Computed values

Compound	Space group	System	Method	DOS near E_F (about ±0.4 eV) [states/eV per atom]
rhombohedral Sb	R-3m	-	DFT-LDA	0.215
Pt2SSe2Te	Pm	Te-site Sb (Sb(Te)), 1 in 4	r2SCAN meta-GGA	0.237